Simulation summary

compound	symmetry	case	functional	remark	result
bare Si(111) reconstructed 2×2 with adatoms and rest atoms	-	surface Si atom (bonded to 3 Si, and to O of the adsorbate; 0.2 Å above the adsorbate-free surface's top heavy atom) beside reacted acetic acid (inserted into a surface Si-Si bond), surface coverage 0.65 nm⁻²	PBEsol ΔSCF on r2SCAN+rVV10 geometries	the real surface's full reconstruction is left out; other products may be lower	Si 2p3/2 BE (vs. E_vac of the adsorbate-free surface, one-point calibration to experiment) 105.27 eV; ΔBE(Si 2p3/2) vs. the substrate peak 1.04 eV
O interstitial near the interface of SiO2 on the (0001) and (000-1) faces of 4H-SiC, model 3	-	5.6 Å into 4H-SiC from interface 1, Si face (0001) of 4H-SiC against SiO2, bonded to 1 C + 2 Si at charge +2 and to 4 Si at charge -2	HSE06	one site in one model; its depth differs with its charge; this method missed its lab check	thermodynamic transition level ε(0/-2) relative to the valence band maximum of amorphous SiO2 5.12 eV; energy from the 0/-2 transition level up to the amorphous SiO2 CBM 2.35 eV
interstitially incorporated H close to where an amorphous Al2O3 film meets bixbyite-phase In2O3(001)	-	site in a-Al2O3 at 0.6 Å from interface no. 2, bound to 1 O in the +1 state and to 2 Al in the -1 state	TASK	one site in one model; one charge is only metastable; its depth differs with its charge; the same calculation in HSE06 missed its lab check	thermodynamic charge transition level ε(+1/-1) above the valence-band maximum of bixbyite In2O3 3.42 eV
amorphous multicomponent oxide with In, Ga and Zn cations in a mole ratio of 3:1:1	-	Ga atom (bonded to 4 O at 1.80 to 1.85 Å), melt-quench model no. 5, without defects	LAK on r2SCAN geometries	such values missed their lab check; a learned potential made the glass	⁷¹Ga quadrupole coupling C_Q (eQV_zz/h) -16.6 MHz
RuAl	Pm-3m	dissolved Sb, chemical-potential range limited by precipitation of the pure elements or by vacancies forming spontaneously, without other compounds as competing phases	r2SCAN	this method missed its lab check; may not be converged with the cell's size; this route is in doubt	equilibrium activation energy Q for diffusion via Ru vacancies in the Ru-rich limit, measured from its lowest-energy site 5.84 eV; Q (V_Ru mechanism, equilibrium, Al-rich, from the most stable site) 2.52 eV
β-Si3N4	P63/m	Mg on Si's site next to Si on N's site, on the N site with 3 Si neighbours at a mean 1.73 Å, net spin 1 μB at charge 0 and 0 μB at charge -1, in a metastable form at charge 0	r2SCAN	it has rearranged away from the named sites; such values missed their lab check	relaxation energy in charge state 0, from the equilibrium geometry of charge state -1 1.03 eV; electron–phonon coupling strength (Huang–Rhys factor) in charge state 0, from the geometry of charge state -1 29; 1D effective phonon energy ħΩ, charge 0, 0/-1 CCD 30 meV; relaxation energy in charge state -1, from the equilibrium geometry of charge state 0 0.98 eV; electron–phonon coupling strength (Huang–Rhys factor) in charge state -1, from the geometry of charge state 0 26; 1D effective phonon energy ħΩ, charge -1, 0/-1 CCD 31 meV
OH⁻ attack on the Si–N bond of Si(SiH3)2(NH2)–NHSiH3 (SiRN cluster model) in water	-	associative pathway, 3 additional explicit waters, etchant concentration 1 mol/L	r2SCAN-D4/SMD//B3LYP-D4	this method missed its lab check	free energy of the pre-reaction complex with respect to the isolated reactants at 25 °C 20.2 kJ/mol; free energy of the Si–O bond-forming transition state TS1 relative to the isolated reactants at 25 °C 39.9 kJ/mol; ΔG for forming the first intermediate, an adduct, from the separate reactants at 25 °C 12.4 kJ/mol; Gibbs free energy of the second transition state (H transfer) relative to the separated reactants at 25 °C 25.6 kJ/mol; Gibbs free energy of the second intermediate (adduct) relative to the separated reactants at 25 °C 4.8 kJ/mol; Gibbs free energy of TS3 (Si-O bond formation) relative to the separated reactants at 25 °C 47.1 kJ/mol
theta-Al2O3	-	defect pair of the O vacancy and the O vacancy, charge +1, spin 1/2, on the O site with 3 Al at a mean 1.83 Å and the O site with 3 Al at a mean 1.79 Å, about C1 symmetry, nucleus: O with 4 Al at 1.84 to 1.99 Å, 4.19 Å from the atom with the most spin	HSE06	this charge is never the stable one	¹⁷O principal hyperfine coupling constant (smallest in magnitude) -25.7 MHz; principal component of A(¹⁷O) with the second-largest magnitude -25.8 MHz; ¹⁷O principal hyperfine coupling constant (largest in magnitude) -36.5 MHz; core-polarization contribution to the ¹⁷O isotropic hyperfine coupling constant 2.31 MHz
AlCl3 adsorbed on Al/Sc-terminated Al3Sc(111) precovered with 5.2 I per nm²	-	1.16 nm² cell	r2SCAN+rVV10//rev-vdW-DF2	the same calculation in rev-vdW-DF2 missed its lab check on clean surfaces; it binds differently on the clean surface	coverage-induced change in adsorption energy from the clean surface (positive if weaker) 0.81 eV
bare monoclinic HfO2(-111)	-	band of the antisymmetric Si-C stretch of CH3 bonded to Si (mixed with the rock of CH3 bonded to Si; skeletal bend at Si bonded to two C, N and O; one mode per cell) at the reacting site after the step SiMe2(NMe2)2 → SiMe2(NMe2)* + NMe2*, 1.3 nm² cell	rev-vdW-DF2	not checked against measurements; the product may have lower forms	infrared band strength per cell for out-of-plane polarisation 1.3 km/mol
bilayer of H-MoSTe (Te-Mo-S from the bottom) on MoSe2 sliding from AbA BcB to AbA CaC stacking	-	sites labeled bottom to top, uppercase for anions and lowercase for cations, strained to the same lattice parameter	rev-vdW-DF2	not checked against measurements	lattice constant 3.317 Å; change in the vacuum-to-vacuum electric potential difference, top minus bottom 80.4 mV; switchable 2D sheet polarization (half the size of the change in dipole per area normal to the plane) 0.356 pC/m
Ge	-	defect pair of N on a lattice site and C on a lattice site, at the measured lattice, charge 0, spin 1/2, about C3v symmetry, nucleus: Ge with 4 Ge at 2.45 Å, 7.51 Å from the atom with the most spin, mean of 3 alike	DD-PBE0 on HSE06 geometries	the isotropic part lacks core polarization	a_iso(⁷³Ge) -1.09 MHz; ⁷³Ge anisotropic hf coupling A_aniso (A∥ = A_iso + 2A_aniso) -0.48 MHz